First-principles data

N2O3Ti3 (space group Cm) by r2SCAN meta-GGA -> distance from nitrogen to the closest atom in its first coordination shell 1.972 angstrom, maximum distance from N to its first-shell neighbors 2.121 angstrom
AlGa3N4 (space group Pm) by DFT (PBEsol) -> distance from nitrogen to the closest atom in its first coordination shell 1.895 angstrom, maximum distance from N to its first-shell neighbors 1.961 angstrom
B2NP (space group C2/m) by PBE+D3(BJ) -> distance from nitrogen to the closest atom in its first coordination shell 1.454 angstrom, maximum distance from N to its first-shell neighbors 1.549 angstrom
HfN5Ti2Zr2 (space group C2/m) by DFT (PBE) -> distance from nitrogen to the closest atom in its first coordination shell 2.164 angstrom, maximum distance from N to its first-shell neighbors 2.303 angstrom
GeN8Si5 (space group Pm) by DFT (PBEsol) -> distance from nitrogen to the closest atom in its first coordination shell 1.720 angstrom, maximum distance from N to its first-shell neighbors 1.834 angstrom
In5GaN6 (space group Cm) by DFT-LDA -> distance from nitrogen to the closest atom in its first coordination shell 1.954 angstrom, maximum distance from N to its first-shell neighbors 2.165 angstrom
Ga5InN6 (space group Cm) by DFT (PBE) -> distance from nitrogen to the closest atom in its first coordination shell 1.939 angstrom, maximum distance from N to its first-shell neighbors 2.154 angstrom
Ge3N8Si3 (space group Pm) by DFT (PBEsol) -> distance from nitrogen to the closest atom in its first coordination shell 1.725 angstrom, maximum distance from N to its first-shell neighbors 1.856 angstrom
Al2Mg3N4 (space group C2/c) by DFT (PBEsol) -> distance from nitrogen to the closest atom in its first coordination shell 1.862 angstrom, maximum distance from N to its first-shell neighbors 2.312 angstrom
GaMgN4ScSn (space group Pm) by DFT (PBEsol) -> distance from nitrogen to the closest atom in its first coordination shell 1.939 angstrom, maximum distance from N to its first-shell neighbors 2.115 angstrom
KNaH4N2 (space group Pm) by r2SCAN meta-GGA -> distance from nitrogen to the closest atom in its first coordination shell 1.024 angstrom, maximum distance from N to its first-shell neighbors 1.025 angstrom
ZrTi3N4 (space group C2/m) by DFT (PBE) -> distance from nitrogen to the closest atom in its first coordination shell 2.077 angstrom, maximum distance from N to its first-shell neighbors 2.237 angstrom